compound & symmetry & system & method & valence band maximum below the vacuum level [eV] \\
\hline
SnSSe & P2/m, No. 10 & nanosheet, 1L nanosheet & LDA & 6.5 \\